Computed values

With transition-state theory on r2SCAN+rVV10 (no better than guessing on published processes), we obtain for the initial uptake of trichloro(cyclopentadienyl)hafnium after the inhibitor bis(dimethylamino)dimethylsilane (100 Pa; a layer with a one-molecule gap in each cell wherever it stays) on clean Ru(0001) surface versus an a-HfO₂ surface with 6.7 OH groups per nm² (gas-phase precursor at a pressure of 10 Pa) (remark: this method missed its lab check on sticking probabilities; first steps on ideal surfaces, not a film's selectivity; one patch of a glass that a learned potential made; this approach missed its lab check on selectivity; uptake on HfO2 may be too high; uptake on Ru(0001) may be too high) a base-10 logarithm of the uptake rate on Ru(0001) relative to HfO₂ at 150 °C of 0.0, a base-10 logarithm of the uptake rate on Ru(0001) relative to HfO₂ at 250 °C of 0.1 and a base-10 logarithm of the uptake rate on Ru(0001) relative to HfO₂ at 350 °C of 0.5.